Simulation summary

Calculations on an O atom (bonded to 2 In and 1 Ga; 2.82 Å from the defect) at interstitial H (charge -1; as H on metal; nearest metals In at 1.9 Å, In at 2.1 Å, In at 2.9 Å, In at 3.0 Å and Zn at 3.4 Å) in amorphous phase of In-Ga-Zn-O with 4:1:1 cation stoichiometry with r²SCAN (remark: not checked against measurements; a learned potential made the glass; usually not the lowest form at this charge; without the cell's charged background, about 0.2 eV higher per unit of positive charge; with the core hole its sign may differ) yield an O 1s binding energy shift without final-state effects, relative to the O average in the defect-free film of 0.07 eV and an initial-state O 1s core-level binding energy shift relative to the same atom in the defect-free structure of -0.24 eV.